First-principles data

We ran r2SCAN on ZnO in P63mc (wurtzite structure, in shear on (11-20) along [0001], other stresses relaxed) and found that its length of the most stretched Zn–O bond at 17.5% shear strain is 1.984 Å, its length of the most stretched Zn–O bond at 21% shear strain is 1.989 Å and its length of the most stretched Zn–O bond at 24.5% shear strain is 1.995 Å.